DFT results

SnGeC2 (R3m) by PBE -> B0 140 GPa
SnSi3 (C2/m) by r²SCAN -> B0 79 GPa
rhombohedral Pb2CGe (R3m, rhombohedral) by PET-MAD-S 1.6 (machine-learned potential) -> B0 54 GPa
orthorhombic HfSnGeSiO8 (Pmmm, orthorhombic) by PBE -> B0 202 GPa